Task: estimate the r²SCAN result for tetragonal GaMgMn2 in I4/mmm.
Answer: formation energy from the elements -0.08 eV per atom